Calculated properties

CCSD(T)//ωB97X-D3(BJ) predicts that electron-impact cracking of TaCl₄(OSiH₃) gas to TaCl₄⁺ + SiH₃O + 2e⁻ (remark: not checked against measurements) has an E_th (thermochemical, 0 K) of 11.96 eV.
r2SCAN on r2SCAN+rVV10 geometries gives a surface Rh atom (bonded to 9 Rh, and to Cl and Ga of the adsorbate; 0.1 Å above the adsorbate-free surface's top heavy atom) beside reacted GaCl3 (split into ClGa (on Rh) and 2 × Cl (on Rh)) on bare (111)-oriented rhodium surface (surface concentration Γ = 1.01 nm⁻²) (remark: other products may be lower) an initial-state Bader charge of Rh (no core hole) of -0.01 e and a q_Bader(Rh) with the core hole (hole charge included) of -0.11 e.
LAK on r2SCAN geometries predicts that an O atom (bonded to 2 Ga and 2 Zn; 3.04 Å from the defect) at interstitial H (charge -1; as H on metal; nearest metals Ga at 1.6 Å, Zn at 2.1 Å, Ga at 2.9 Å, Zn at 3.0 Å and Zn at 3.3 Å) in amorphous Ga-Zn oxide (Ga:Zn = 1:1) (remark: such values missed their lab check; a learned potential made the glass; usually not the lowest form at this charge) has a C_Q(¹⁷O) of 2.60 MHz.
r²SCAN gives substitutional nitrogen (N_O) near the interface in an amorphous HfO₂-on-InGaZn₄O₇ stack, both layers amorphous (0.7 Å deep in the a-HfO₂ layer measured from interface 2, bonded to 3 Hf) (remark: one site in one model; not converged with the cell's size; the same calculation in HSE06 missed its lab check) an effective correlation energy U for defect charge q = 0 of -0.20 eV.
r2SCAN on r2SCAN+rVV10 geometries predicts that intact adsorbed W(CO)6 on ZrO₂(-111) (monoclinic, hydroxylated, bridging OH at 4.5 nm⁻²) (surface concentration Γ = 0.75 nm⁻²) has a change in vacuum level on adsorption (after minus before) of -0.22 eV.
HSE gives an O atom (bonded to 4 Zr at 2.06 to 2.38 Å; 3.3 Å from the defect's centre; 2.6 Å into the amorphous ZrO2 from the interface) at interstitial H (charge +1; 2.4 Å into the amorphous ZrO2 from the interface) in a stack of bilayer of a-ZrO₂ on top of a-Al₂O₃ (remark: one small model of the interface) a ground-state intrinsic atomic orbital charge q_IAO of O of -0.80 e.
r²SCAN gives Ga_Al at the Σ7 (321)[-111] STGB in fcc Al (boundary decorated with one Ga atom per 0.30 nm², elongated along its normal at 0 K with the cross-section held fixed, bicrystal cell of 52 sites, smallest width 4.9 Å, interboundary distance 14 Å, strain computed from the undecorated bicrystal's length) a distance between the Al-Ga neighbours that the load stretches most (at 0% strain) of 2.70 Å and a r_void (largest void, to the closest nucleus) at 0% applied strain of 2.1 angstrom.
binary-encounter-Bethe (BEB) theory on G0W0 levels//ωB97X-D3(BJ) predicts that gaseous SnMe3(NMe2) (name: (dimethylamido)trimethyltin) (remark: not checked against measurements) has a 50 eV total electron ionisation (EI) cross-section of 22.0 Å², a 70 eV total electron ionisation (EI) cross-section of 22.9 Å², a 100 eV total electron ionisation (EI) cross-section of 21.9 Å², a 200 eV total electron ionisation (EI) cross-section of 17.0 Å², a 500 eV total electron ionisation (EI) cross-section of 9.75 Å² and a 1000 eV total electron ionisation (EI) cross-section of 5.86 Å².